Simulation summary

When an O vacancy with added NH near the interface of amorphous SiO2 on amorphous InGaZnO4 (1.2 Å from interface 2 on the amorphous InGaZnO4 side) is calculated with DFT (r2SCAN) (remark: one site in one model; one charge is only metastable; the glass itself may hold the carrier; the same calculation in HSE06 missed its lab check), the (+1/0) charge transition level above the VBM of amorphous InGaZnO4 is -0.44 eV.
We ran TASK on missing O atom with N added, near the boundary of amorphous Al2O3 on amorphous InGaZnO4 (1.2 Å from interface 1 on the amorphous Al2O3 side) (remark: one site in one model; the glass itself may hold the carrier; includes a wider rearrangement of the stack; an unsure charge correction; the same calculation in HSE06 missed its lab check) and found that its (+4/+2) charge transition level above the VBM of amorphous InGaZnO4 is 0.27 eV.
We ran hybrid DFT (HSE06) on interstitial H near the interface of amorphous HfO2 on amorphous InGaZnO4 (5.8 Å into the amorphous InGaZnO4 from interface 2, bonded to 1 O at charge +1, bonded to 1 O at charge -1) (remark: one site in one model; one charge is only metastable; the glass itself may hold the carrier; the H stays a proton, with its electrons on the stack's own atoms; this method missed its lab check) and found that its (+1/-1) charge transition level above the VBM of amorphous InGaZnO4 is 3.40 eV, its trap level (+1/-1) below EC of a-InGaZnO4 is -0.77 eV, its (+1/-1) charge transition level above the VBM of amorphous HfO2 is 2.84 eV and its trap level (+1/-1) below EC of a-HfO2 is 2.71 eV.